First-principles data

When a (010)-oriented TaVGe surface (space group Pnma, No. 62) (6.8 Å film) is calculated with MGGAC, the density of states within about 0.2 eV of the Fermi level is 0.578 states/eV per atom.